PET-MAD-S 1.6 (machine-learned potential) gives BaCaF2 (space group R-3m) an elastic stiffness constant C44 of 22.31 GPa, a Poisson's ratio (Hill) of 0.260, a polycrystalline P-wave velocity of 4.656 km s⁻¹, a transverse elastic wave velocity in the polycrystal of 2.651 km s⁻¹ and a θD from elastic constants of 293.8 K.